First-principles data

monoclinic Mg$_6$Sb$_2$PAs (space group C2/m) was studied in PET-OMat-S (machine-learned potential), where its shear modulus (Hill average) equals 23.36 GPa, its Young's modulus (Hill average) equals 59.46 GPa and its highest zone-centre vibration of the computed cell equals 324.0 cm⁻¹.